## LaNi2PO (Cmcm)
HSE06 results
cell volume per atom: 14 Å³ per atom

## Cd₂Sn₂AsBiSb₂ (C2)
optPBE-vdW results
cell volume per atom: 36 Å³ per atom

## LaHfP₂ (R-3m)
LDA results
cell volume per atom: 21 Å³ per atom

## SrFeCoSi₂ (I-4m2), +2.25% isotropic strain within the (001) plane
PET-OMat-S (machine-learned potential) results
cell volume per atom: 17 Å³ per atom

## ordered In₀.₅Ga₀.₅S (R3m), -1% isotropic strain within the (0001) plane
LDA results
cell volume per atom: 22 Å³ per atom

## Mg3TiRh4 (R-3m)
r2SCAN results
cell volume per atom: 15 Å³ per atom

## InAl3P3Sb (P3m1)
rVV10 results
cell volume per atom: 25 Å³ per atom

## BiRhI6 (C2)
r2SCAN+D3(BJ) results
cell volume per atom: 39 Å³ per atom

## Ca₂ScRuO₆ (Fm-3m)
HSE06 results
remark: not the ground state
cell volume per atom: 12 Å³ per atom

## Sr₂HgGe (I4/mmm)
LDA results
cell volume per atom: 27 Å³ per atom

## ordered RbSbS₀.₅TeSe₀.₅ (P1)
PBEsol results
cell volume per atom: 37 Å³ per atom

## La3CuN (P4/mmm)
LDA results
cell volume per atom: 23 Å³ per atom

## Ta5Zn (P-62m)
OFR2 results
cell volume per atom: 18 Å³ per atom

## Pd6CuAu2Zn3 (Cmmm), at 5 GPa
PET-OMat-S (machine-learned potential) results
cell volume per atom: 15 Å³ per atom

## TaMoRuPt (Ama2)
PBEsol results
cell volume per atom: 15 Å³ per atom

## CaLa₂Li₃ (P4/mmm)
SevenNet-0 (machine-learned potential) results
cell volume per atom: 29 Å³ per atom

## NaGeP (P3m1)
PBEsol results
cell volume per atom: 21 Å³ per atom

## Ag₄Cu₄BiSb₃ (P-43m)
HSE06 results
cell volume per atom: 20 Å³ per atom

## Ti₆PdPt (Pm-3), +2.25% isotropic strain within the (110) plane
HSE06 results
cell volume per atom: 16 Å³ per atom

## RbVTe₃ (C222₁)
MACE-MPA-0 (machine-learned potential) results
remark: doubtful: it relaxed to a cell whose proportions differ from the given one's by over 8%
cell volume per atom: 35 Å³ per atom

## Ti₃WAl₂ (P4/mmm)
HSE06 results
cell volume per atom: 16 Å³ per atom

## Hf₂NiSi₂ (Immm)
SevenNet-0 (machine-learned potential) results
cell volume per atom: 16 Å³ per atom

## infinite-layer SrCuO₂ (P4/mmm), uniaxial strain ∥ [110]: +2.4%
MACE-MPA-0 (machine-learned potential) results
cell volume per atom: 14 Å³ per atom

## HgZnO2 (I-42d)
LDA results
remark: doubtful: it relaxed to a cell whose proportions differ from the given one's by over 8%
cell volume per atom: 14 Å³ per atom